Computed values

| Formula | Case | Functional | Remark | Theoretical Eg(charged) − Eg(neutral) for the undoped host with as many holes in jellium [eV] | Blue shift of the absorption edge of the undoped host at the same hole concentration in jellium [eV] | Hole optical effective mass (undoped host, same hole concentration, jellium background) [m_e] | Unscreened plasma frequency ħω_p (undoped host, same hole density, compensating jellium) [eV] |
|---|---|---|---|---|---|---|---|
| ZnSe (F-43m) with P on 6.25% of the Se sites (1.4×10²¹ cm⁻³) | periodic array of neutral dopants, at the undoped r2SCAN lattice, no spin-orbit coupling | LAK on r2SCAN geometries | the same calculation in HSE06 missed its lab check | 0.025 | 0.437 | 0.747 | 1.59 |